formula  space group  theory  computed band gap including spin-orbit coupling [eV]
Ba₅RhBi₂  No. 55  r2SCAN+rVV10  0.00